Computed values

We ran rev-vdW-DF2 on a neutral missing gallium atom (VGa) (9-fold site) in Ga2IrSr2 (space group C2/m, no. 12) (supercell of 30 atoms) and found that its density of states within about 0.4 eV of the Fermi level is 0.670 states/eV per atom.

When a nickel substitutional on copper (NiCu) in Co2CuMnN (space group P2/m, no. 10) (1 out of 6) is calculated with DFT-HSE06, the density of states within about 0.4 eV of the Fermi level is 0.164 states/eV per atom, the spin polarisation near the Fermi level is -48.77 %, the net spin moment of the cell is 44.43 μB and the largest spin moment on one atom is 3.582 μB.

When Mo3VS5Se3 (space group Pm) is calculated with r2SCAN+D3(BJ), the density of states within about 0.4 eV of the Fermi level is 0.319 states/eV per atom.

When a neutral lanthanum-on-aluminum antisite defect (LaAl) (site 1 of 4) in Al8La3Sr (space group Cm, no. 8) (supercell of 36 atoms) is calculated with DFT-r2SCAN, the density of states within about 0.4 eV of the Fermi level is 0.524 states/eV per atom.

When a lead substitutional on germanium (PbGe) in Ge2IrMgSr (space group I-4m2, no. 119) (1 out of 10) is calculated with DFT-PBEsol, the density of states within about 0.4 eV of the Fermi level is 0.564 states/eV per atom.

When an oxygen substitutional on sulfur (OS) (next to 2 Mo and 1 W) in MoS8TiW2 (space group Pmm2, no. 25) (1 out of 32) is calculated with r2SCAN+D3(BJ), the density of states within about 0.4 eV of the Fermi level is 0.248 states/eV per atom.

We ran DFT-PBEsol on a neutral missing gallium atom (VGa) in FeGaMnRu (space group R3m, no. 160) (supercell of 32 atoms) and found that its density of states within about 0.4 eV of the Fermi level is 0.902 states/eV per atom, its spin polarisation near the Fermi level is -15.76 %, its net spin moment of the cell is 2.121 μB and its largest spin moment on one atom is 2.529 μB.

When a neutral Ta vacancy (8-fold site) in Ta8W (space group I4/mmm) (27-atom cell) is calculated with optB88-vdW, the density of states within about 0.4 eV of the Fermi level is 1.187 states/eV per atom.

When In substituting for Al (site 1 of 2) in Co2NiCuAl4 (space group Amm2) (1 in 16) is calculated with HISS, the density of states within about 0.4 eV of the Fermi level is 0.209 states/eV per atom.

When a scandium substitutional on tantalum (ScTa) (site 1 of 2) in CTaTi (space group R3m, no. 160) (1 out of 8) is calculated with DFT-HSE06, the density of states within about 0.4 eV of the Fermi level is 0.418 states/eV per atom.

We ran HISS on a cadmium substitutional on gold (CdAu) in AuRh2Y5 (space group Fmmm, no. 69) (1 out of 4) and found that its density of states within about 0.4 eV of the Fermi level is 0.642 states/eV per atom.

We ran TM on a neutral titanium-on-molybdenum antisite defect (TiMo) in BiMoTi2 (space group P4/mmm, no. 123) (supercell of 32 atoms) and found that its density of states within about 0.4 eV of the Fermi level is 0.765 states/eV per atom.

When Ti2W5C3N4 (space group P3m1) is calculated with DFT-PBEsol, the density of states within about 0.4 eV of the Fermi level is 0.374 states/eV per atom.

When a neutral ruthenium-on-aluminum antisite defect (RuAl) in AlRu2W (space group Fm-3m, no. 225) (supercell of 32 atoms) is calculated with AM05, the density of states within about 0.4 eV of the Fermi level is 0.812 states/eV per atom.

We ran DFT-r2SCAN on Cd2Zn25 (space group C2/m, no. 12) (near configuration) and found that its density of states within about 0.4 eV of the Fermi level is 0.195 states/eV per atom and its interaction energy of the pair (negative for attraction) is 0.012 eV.

We ran DFT-PBEsol on a platinum substitutional on ruthenium (PtRu) (7-fold site) in Co4Ge2Ru3Si2 (space group P3m1, no. 156) (1 out of 9) and found that its density of states within about 0.4 eV of the Fermi level is 0.977 states/eV per atom, its spin polarisation near the Fermi level is -11.50 % and its largest spin moment on one atom is 1.325 μB.